HSE06 gives Hf on Y's site next to a vacancy of Y in cubic Y2O3 [Ia-3] (charge -1, spin 1/2, on the Y site with 6 O at a mean 2.28 Å and the Y site with 6 O at a mean 2.28 Å, about C1 symmetry, nucleus: Y with 6 O at 2.21 to 2.37 Å, 2.28 Å from the atom with the most spin) (remark: this charge is never the stable one; the isotropic part lacks core polarization) an isotropic ⁸⁹Y hyperfine coupling a of 7.61 MHz and an axial ⁸⁹Y hyperfine coupling b (A∥ = a + 2b) of -0.16 MHz.